| Compound | Symmetry | System | Method | Average DOS within approximately ±0.2 eV of the Fermi level [states/eV per atom] |
|---|---|---|---|---|
| Pd-Ni-Al compound Pd₆NiAl₂ | Fmmm, orthorhombic | (001) surface, 12.0 Å thick layer | r²SCAN | 0.596 |
| magnesium hafnium carbide MgHf₂C | R3m, rhombohedral | (112̄0) surface, 8.1 Å thick layer | GGA-PBEsol | 0.766 |